Computed values

Task: estimate the DFT-r2SCAN result for AlMnB(010) surface (C2/m, monoclinic) (5.8-Å-thick slab).
Answer: surface energy γ 2.1 J/m²